We ran PBEsol on NiCo2RuGe4 [No. 6] and found that its average distance from the Ru site to its 10 nearest neighbors is 2.625 Å.